Computed values

Mn6Ta3Ti3Ge5Si [Pm, monoclinic] by r2SCAN meta-GGA => density ρ 8.65 g/cm³, energy relative to competing phases 15 meV per atom, energy of cohesion 5.01 eV atom⁻¹, N(EF) 0.37 per eV per atom